DFT results

| Formula | Case | Functional | Remark | log10 kb (s⁻¹ per site, unit coverages) at 300 °C | log10 of the reactive uptake coefficient at 300 °C, excluding site blocking by the layer |
|---|---|---|---|---|---|
| SiH2I2* → SiHI2* + H* on Co/Si-terminated CoSi(100) with 2.6 acac per nm² | 1.56 nm² cell, acac: acetylacetonate | harmonic transition-state theory on optB88-vdW//rev-vdW-DF2 | the same calculation in rev-vdW-DF2 missed its lab check on clean surfaces' barriers | 10.3 | 0.0 |